DFT results

We ran HSE06 on an indium-for-zirconium substitution in ZrHfO$_4$ (space group #65) and found that its magnitude of the In displacement from its lattice site for defect charge +1 is 0.19 Å.